Compound  Symmetry  Functional  Formation enthalpy [eV per atom]
Rb2Li5B7O14  No. 40  r2SCAN  -2.5
ScWB4  No. 191  r2SCAN  -0.6